Computed values

crystal	space group	theory	result
monoclinic CeNpBr<sub>6</sub>	C2/m	r2SCAN+rVV10	volume 36.4 Å³ per atom
orthorhombic Ba<sub>6</sub>SrMg<sub>5</sub>	Immm	r2SCAN	field gradient Vzz (Sr) 0.81 ×10²¹ V/m²; field gradient's asymmetry (Sr) 0.83; quadrupole coupling size (Sr) 5.95 MHz; highest NQR line (Sr) 0.933 MHz
triclinic CsSnSeS<sub>2</sub>	P-1	r2SCAN+rVV10	volume 31.1 Å³ per atom
orthorhombic TlPbGaS<sub>3</sub>	Cmcm	HSE06	calculated band gap 1.57 eV
Cs8OCl3F3	R-3m	r2SCAN+rVV10	mean electron mass 0.54 electron masses
orthorhombic V<sub>12</sub>RuGa<sub>3</sub>	Pmmm	r2SCAN	energy of formation -0.26 eV per atom
tetragonal NaPbBrF<sub>2</sub>	P4mm	r2SCAN	hole mass (in the ab plane) 1.4 m_e
monoclinic Mo<sub>2</sub>Mn<sub>4</sub>Al<sub>3</sub>C<sub>3</sub>	C2/c	r2SCAN	electrons per atom (filled shells, Mo 4d) 5.2; band centre from the Fermi level (filled shells, Mo 4d) -3.54 eV; electrons per atom (filled shells, Mn 3d) 5.6; band centre from the Fermi level (filled shells, Mn 3d) -2.71 eV; electrons per atom (filled shells, Al 3p) 2.3; band centre from the Fermi level (filled shells, Al 3p) -3.88 eV